| Formula | Symmetry | System | Functional | Remark | Result |
|---|---|---|---|---|---|
| CaZn2In | P4/mmm, tetragonal | fixed CaAu2In cell | DFT-r2SCAN | - | density of states within about 0.2 eV of the Fermi level 0.490 states/eV per atom; mean Fermi velocity 8.343 10⁵ m/s; Drude plasma energy (mean over directions) 7.686 eV; Drude plasma energy (in the basal plane) 7.322 eV; Drude plasma energy (along c) 8.365 eV; resistivity times mean free path, ρλ (mean over directions) 8.632 10⁻¹⁶ Ω m² |
| MoW3 | Immm, orthorhombic | fixed TaW3 cell | DFT-r2SCAN | - | density of states within about 0.2 eV of the Fermi level 0.446 states/eV per atom; mean Fermi velocity 7.382 10⁵ m/s |
| Zr2AlN | R3m | on the lattice of Zr2GaN | DFT-HSE06 | - | density of states within about 0.2 eV of the Fermi level 0.323 states/eV per atom; mean Fermi velocity 5.532 10⁵ m/s |
| Nb2CrMn | Fm-3m, cubic | uniaxial strain ∥ [001]: +1% | DFT-PBEsol | - | density of states within about 0.2 eV of the Fermi level 0.797 states/eV per atom; mean Fermi velocity 3.987 10⁵ m/s; energy relative to the unstrained cell 1.553 meV/atom; uniaxial stress, positive in tension 3.469 GPa |
| Sc6In2O | Fm-3m, cubic | - | WC | - | density of states within about 0.2 eV of the Fermi level 1.080 states/eV per atom |
| Nb5Ta | C2/m | - | DFT (LDA) | - | density of states within about 0.2 eV of the Fermi level 1.498 states/eV per atom |
| MgZr3N | Pmmm, orthorhombic | at 4 GPa | MS2 | - | density of states within about 0.2 eV of the Fermi level 0.560 states/eV per atom |
| CoInSn4 | P4/mmm, tetragonal | fixed CoAuSn4 cell | LAK | doubtful | density of states within about 0.2 eV of the Fermi level 0.518 states/eV per atom |
| Al5N3P2 | R-3m, rhombohedral | - | DFT-PBEsol | - | density of states within about 0.2 eV of the Fermi level 0.177 states/eV per atom |
| CaLa2InS | P4/mmm, tetragonal | - | MS0 | - | density of states within about 0.2 eV of the Fermi level 0.491 states/eV per atom |
| RuAl4 | P-6m2 | on the lattice of AgAl4 | rSCAN | - | density of states within about 0.2 eV of the Fermi level 0.473 states/eV per atom |
| AuGeBi | P3m1, trigonal | - | DFT-PBEsol | - | density of states within about 0.2 eV of the Fermi level 0.460 states/eV per atom; mean Fermi velocity 10.62 10⁵ m/s |
| BaCuSn2 | R-3m, rhombohedral | - | DFT-r2SCAN | - | density of states within about 0.2 eV of the Fermi level 0.309 states/eV per atom; mean Fermi velocity 7.019 10⁵ m/s; Drude plasma energy (mean over directions) 3.923 eV; Drude plasma energy (in the basal plane) 4.218 eV; Drude plasma energy (along c) 3.253 eV; resistivity times mean free path, ρλ (mean over directions) 24.54 10⁻¹⁶ Ω m² |
| CuHf3N4 | Pm-3m, cubic | - | DFT (LDA) | - | density of states within about 0.2 eV of the Fermi level 0.278 states/eV per atom |
| HgNi | Pm-3m | - | r2SCAN+SOC | - | density of states within about 0.2 eV of the Fermi level 0.601 states/eV per atom |
| CrIrTe | Cmcm, orthorhombic | - | r2SCAN+D3(BJ) | - | density of states within about 0.2 eV of the Fermi level 0.351 states/eV per atom |